{"formula": "C", "sg": "Fd-3m", "case": "ordered alloy with Ga on 1 of 16 C sites, neutral C15Ga cell of symmetry F-43m, in shear on (111) along [11-2], other stresses relaxed", "xc": "r2SCAN", "length of the most stretched C–C bond at 0% shear strain [Å]": 1.632, "length of the most stretched C–C bond at 1.4% shear strain [Å]": 1.642, "length of the most stretched C–C bond at 3.5% shear strain [Å]": 1.657, "length of the most stretched C–C bond at 7% shear strain [Å]": 1.683, "length of the most stretched C–C bond at 10.5% shear strain [Å]": 1.711, "length of the most stretched C–C bond at 14% shear strain [Å]": 1.739}